beta-N4Si3, (Ge_Si–Ge_Si) defect complex, charge -1, spin 1/2, about C1 symmetry, nucleus: Ge with 4 N at 1.81 to 1.83 Å, part of the defect, 3.2 Å from the atom with the most spin by DD-PBE0 on HSE06 geometries (remark: this charge is never the stable one) => quadrupole coupling eQVzz/h of ⁷³Ge 20.6 MHz, net spin on the atom (in its Voronoi cell) 0.002 electrons
α-quartz GeO2 (P3_121), S_O center, charge +1, spin 1/2, about C1 symmetry, nucleus: Ge with 3 O at 1.72 Å and 1 S at 2.26 Å, 2.26 Å from the atom with the most spin, mean of 2 alike by PBEsol on HSE06 geometries (remark: a lower, rearranged state exists) => quadrupole coupling eQVzz/h of ⁷³Ge -41.3 MHz, net spin on the atom (in its Voronoi cell) -0.001 electrons
sapphire (Al2O3), (Ge_Al–La_Al) defect complex, charge 0, spin 1/2, about C1 symmetry, nucleus: Ge with 6 O at 1.94 to 2.15 Å, part of the defect and with the most spin by r2SCAN on HSE06 geometries (remark: this charge is never the stable one) => quadrupole coupling eQVzz/h of ⁷³Ge 17.9 MHz, net spin on the atom (in its Voronoi cell) 0.401 electrons
wurtzite AlN (P63mc), Ge on Al's site next to Si on Al's site, charge -1, spin 1/2, about Cs symmetry, nucleus: Ge with 2 N at 2.03 Å, part of the defect and with the most spin by PBEsol on HSE06 geometries (remark: this charge is never the stable one) => quadrupole coupling eQVzz/h of ⁷³Ge 52.4 MHz, net spin on the atom (in its Voronoi cell) 0.401 electrons
diamond (C), (Ge_C–C_i) defect complex, charge -1, spin 1/2, about Cs symmetry, nucleus: Ge with 5 C at 1.80 to 2.08 Å, part of the defect, 2.43 Å from the atom with the most spin by DD-PBE0 on HSE06 geometries => quadrupole coupling eQVzz/h of ⁷³Ge 24.7 MHz, net spin on the atom (in its Voronoi cell) 0.003 electrons
α-quartz O2Si, (Ga_Si–Ge_Si) defect complex, charge +1, spin 1, about C1 symmetry, nucleus: Ge with 4 O at 1.70 to 1.83 Å, part of the defect, 1.83 Å from the atom with the most spin by DD-PBE0 on HSE06 geometries => quadrupole coupling eQVzz/h of ⁷³Ge -60.5 MHz, net spin on the atom (in its Voronoi cell) -0.010 electrons